Computed values

tetragonal SnPdBaSi2 [I4mm] by HSE06 → near-Fermi-level density of states (DOS, window half-width ≈ 0.4 eV) 0.298 states/eV per atom
tetragonal Al5Rh4Ta [P4/mmm] by MS-B86bl → near-Fermi-level density of states (DOS, window half-width ≈ 0.4 eV) 0.311 states/eV per atom
tetragonal Al6AgCa [P4/mmm], neutral Al-site vacancy (5-fold site), 32-atom cell by r²SCAN → near-Fermi-level density of states (DOS, window half-width ≈ 0.4 eV) 0.259 states/eV per atom
ScSe [P63/mmc], neutral O interstitial, 36-atom cell by LDA → near-Fermi-level density of states (DOS, window half-width ≈ 0.4 eV) 0.610 states/eV per atom